First-principles data

formula	case	method	remark	log10 of the net rate per site in s⁻¹, ignoring competing reactions (150 °C)	log10 of the net rate per site in s⁻¹, ignoring competing reactions (250 °C)	log10 of the net rate per site in s⁻¹, ignoring competing reactions (350 °C)
amorphous SiO2 with 4.1 OH per nm²	reaction Ru(tmm)(CO)3 → Ru(tmm)(CO)2* + CO (Ru(tmm)(CO)3 = tricarbonyl(trimethylenemethane)ruthenium) at a full inhibitor layer of butyltrihydroxysilane (bound by Si(nBu)(OH)3 + H* → SiC4H11O2* + H2O; 2.8 per nm²), less one molecule per cell,, 1.45 nm² cell, gas at 10 Pa	transition-state theory on rev-vdW-DF2//r²SCAN+rVV10	not checked against measurements; one patch of a glass that a learned potential made; the slab has a lower form; with estimated vibrations	-17.3	-14.3	-12.3